DFT results

rhombohedral HfSiC2 [R3m, #160], neutral Hf vacancy (V_Hf), 28-atom cell, from the pure elements
functional: LDA
remark: doubtful: it includes the strain energy of another functional's geometry
ΔE_f: 7.87 eV

CuAl2-type AgIn2, neutral In on the Ag site (In_Ag), 24-atom cell, Ag-rich
functional: PBE
ΔE_f: 0.51 eV

Mo2SeTe3 [P3m1], neutral Te vacancy (site 2 of 3), 24-atom cell, from the pure elements
functional: SevenNet-0 (machine-learned potential)
remark: doubtful: it includes the strain energy of another functional's geometry
ΔE_f: 1.98 eV

trigonal In3AsSb2 [P3m1, #156], neutral In vacancy (V_In) (next to 1 As and 3 Sb), 24-atom cell, from the pure elements
functional: PET-OMAD-S (machine-learned potential)
ΔE_f: 2.37 eV

trigonal GaAlNAs [P3m1, #156], neutral N vacancy (V_N), 36-atom cell, from the pure elements
functional: PET-OMAD-S (machine-learned potential)
ΔE_f: 1.69 eV

monoclinic LiCo2O4 [P2/m, #10], neutral O vacancy (V_O) (5-fold site), 28-atom cell, from the pure elements
functional: PBE
ΔE_f: 2.62 eV

hexagonal HCdOCl [P63mc, #186], neutral Cd vacancy (V_Cd), 32-atom cell, from the pure elements
functional: PBEsol
ΔE_f: 5.75 eV

PbGe2SeTe2 [P3m1], neutral Ge-on-Pb antisite, 24-atom cell, from the pure elements
functional: rev-vdW-DF2
ΔE_f: 0.51 eV

trigonal ordered MoS0.5Se1.5 [P3m1, #156], neutral S self-interstitial (S_i), 24-atom cell, from the pure elements
functional: r²SCAN+rVV10
remark: doubtful: it includes the strain energy of another functional's geometry
ΔE_f: 3.21 eV

trigonal InAlPAs [P3m1, #156], neutral In vacancy (V_In), 36-atom cell, from the pure elements
functional: r²SCAN
remark: doubtful
ΔE_f: 3.21 eV

trigonal ordered In0.25Ga0.75Se [P3m1, #156], neutral Se vacancy (V_Se) (site 4 of 4), 32-atom cell, from the pure elements
functional: LDA
ΔE_f: 1.84 eV

corundum-type In2O3 [R-3c, #167], neutral In vacancy (V_In), 30-atom cell, O-rich
functional: PBE+D3
remark: doubtful: it includes the strain energy of another functional's geometry
ΔE_f: 4.83 eV

rhombohedral MgPbSeTe [R3m, #160], neutral Te vacancy (V_Te), 28-atom cell, from the pure elements
functional: PBE
ΔE_f: 1.64 eV

In2GaB3N3P3 [P31m], neutral Ga-on-In antisite, 36-atom cell, from the pure elements
functional: PBE
ΔE_f: -0.94 eV

CuAu-I In0.5Al0.5As, neutral Al vacancy (V_Al), under -2.4% of biaxial strain in the (001) plane, 32-atom cell, from the pure elements
functional: PBEsol
ΔE_f: 3.55 eV

cubic Y3TlP4 [Pm-3m, #221], neutral P vacancy (V_P) (next to 6 Y), 32-atom cell, from the pure elements
functional: PBEsol
ΔE_f: 3.06 eV